First-principles data

Formula; Space group; System; Functional; Result
NbZrC2; P4/mmm; on the lattice of HfZrC2; PET-MAD-S 1.6 (machine-learned potential); lowest optical-branch frequency at the BZ center (negative for an imaginary mode) 162.9 cm⁻¹
TiRu3CN3; #156; -; PET-OMat-S (machine-learned potential); lowest optical-branch frequency at the BZ center (negative for an imaginary mode) -118.7 cm⁻¹
Al3As2Sb; P3m1; on the lattice of Ga3As2Sb; SevenNet-l3i5 (machine-learned potential); lowest optical-branch frequency at the BZ center (negative for an imaginary mode) 56.25 cm⁻¹
Sn4S2SeTe; #47; -; SevenNet-0 (machine-learned potential); lowest optical-branch frequency at the BZ center (negative for an imaginary mode) -131.3 cm⁻¹
AlBr3; -; two-dimensional structure; PBEsol; lowest optical-branch frequency at the BZ center (negative for an imaginary mode) 66.87 cm⁻¹
HfZrO4; #7; -; PET-OMAD-S (machine-learned potential); lowest optical-branch frequency at the BZ center (negative for an imaginary mode) 100.4 cm⁻¹
HgZn3S3Se; P3m1; -; r2SCAN; lowest optical-branch frequency at the BZ center (negative for an imaginary mode) 23.68 cm⁻¹
ScYAl2O6; #123; -; SevenNet-l3i5 (machine-learned potential); lowest optical-branch frequency at the BZ center (negative for an imaginary mode) -300.5 cm⁻¹
CoCu2; P-3m1; -; PBEsol; lowest optical-branch frequency at the BZ center (negative for an imaginary mode) 105.4 cm⁻¹
SrBa2F6; #164; -; PBE; lowest optical-branch frequency at the BZ center (negative for an imaginary mode) 60.17 cm⁻¹
SbAl5PAs5; #8; -; MACE-MPA-0 (machine-learned potential); lowest optical-branch frequency at the BZ center (negative for an imaginary mode) 37.13 cm⁻¹
InB3N4; #215; -; PBE; "lowest optical-branch frequency at the BZ center (negative for an imaginary mode) 268.2 cm⁻¹; relative permittivity ε_r (electronic contribution, averaged over directions) 5.633; orientationally averaged refractive index in the long-wavelength limit 2.373; double refraction (n_e − n_o) 0.000"
YAgOSe; R3m; -; SevenNet-0 (machine-learned potential); lowest optical-branch frequency at the BZ center (negative for an imaginary mode) 86.18 cm⁻¹
HfZrS3Se; P3m1; -; optB88-vdW; lowest optical-branch frequency at the BZ center (negative for an imaginary mode) 25.31 cm⁻¹
LaYAl2O6; R32; -; MACE-MPA-0 (machine-learned potential); lowest optical-branch frequency at the BZ center (negative for an imaginary mode) -76.42 cm⁻¹
purple plague (AuAl2); Fm-3m; +1.5% uniaxial strain along [001]; EAM (force field); lowest optical-branch frequency at the BZ center (negative for an imaginary mode) 165.9 cm⁻¹
ZrTiC2; R-3m; -; PET-OMAD-S (machine-learned potential); lowest optical-branch frequency at the BZ center (negative for an imaginary mode) 217.5 cm⁻¹
Ge3Si; #115; -; rev-vdW-DF2; lowest optical-branch frequency at the BZ center (negative for an imaginary mode) 82.21 cm⁻¹
Zr3Ti3C4; P3m1; -; MACE-MPA-0 (machine-learned potential); lowest optical-branch frequency at the BZ center (negative for an imaginary mode) -43.23 cm⁻¹
CsKAgAuCl6; #131; -; PET-OMat-S (machine-learned potential); lowest optical-branch frequency at the BZ center (negative for an imaginary mode) -170.9 cm⁻¹
VF2; P42/mnm; -1% biaxial strain in the (001) plane; MACE-MPA-0 (machine-learned potential); lowest optical-branch frequency at the BZ center (negative for an imaginary mode) 54.90 cm⁻¹
SnCN2; #166; -; optB88-vdW; lowest optical-branch frequency at the BZ center (negative for an imaginary mode) 84.62 cm⁻¹
SnSi5; #44; -; PBEsol; lowest optical-branch frequency at the BZ center (negative for an imaginary mode) 86.32 cm⁻¹
LiNi2Tl; #194; -; SevenNet-l3i5 (machine-learned potential); lowest optical-branch frequency at the BZ center (negative for an imaginary mode) 50.41 cm⁻¹